First-principles data

amorphous HfO₂ with 6.7×10¹⁴ OH/cm², reaction C2H5S* + H2O → EtSH + OH* at a full inhibitor layer of ethanethiol (bound by EtSH + OH* → C2H5S* + H2O; 3.3 per nm²), 1.19 nm² periodic slab, gas held at 10 Pa | transition-state theory on rev-vdW-DF2//r²SCAN+rVV10 (remark: r2SCAN+rVV10 missed its lab check on layers' densities and losses; one patch of a glass that a learned potential made; the reference surface relaxed to a lower form; the saddle may be that of another motion) | log10(r_net / s⁻¹) per site at 150 °C, competing reactions neglected -0.9 | log10(r_net / s⁻¹) per site at 250 °C, competing reactions neglected -0.7 | log10(r_net / s⁻¹) per site at 350 °C, competing reactions neglected -0.6 | log10(r_net / s⁻¹) per site at 450 °C, competing reactions neglected -0.5